First-principles data

formula	theory	remark	heat of reaction at 298 K (ΔH) [eV]
the reaction Ir(C2H4)2Cp(g) + 25/2 O3(g) → Ir(s) + 2 C2H4(g) + 5 CO2(g) + 25/2 O2(g) + 5/2 H2O(g)	ωB97M(2) with measured sublimation enthalpies	the same calculation in ωB97M-V missed its lab check	-49.87